First-principles data

When W3Ti2SiC6 (space group P-62m) is calculated with DFT (LDA) (remark: doubtful: it includes the strain energy of another functional's geometry), the ΔH_mix relative to WSiC2 (P3m1) and WTiC2 (P3m1) is 36.06 meV per atom.